1. CaLa₂TiO₆ (space group R3̄, #148): SevenNet-0 (machine-learned potential) heat of formation -3.31 eV atom⁻¹
2. Be₂SnGeP₂As₂ (space group C2, #5): PET-OMAD-S (machine-learned potential) heat of formation -0.20 eV atom⁻¹
3. Pd₉Ag₂Au (space group P3̄m1, #164): N12 heat of formation -0.05 eV atom⁻¹
4. ZnTiO3 (space group Cmc21): r2SCAN meta-GGA heat of formation -2.60 eV atom⁻¹; vs measured: ZnTiO3 (R-3): formation enthalpy = -309.1 kcal/mol, or -2.681 eV/atom (298 K)